First-principles data

stannite-type Cu2CdGeTe4, at p = 2 GPa
functional: r2SCAN0
remark: doubtful
calculated smallest valence-to-conduction band gap at the same k-point: 1.560 eV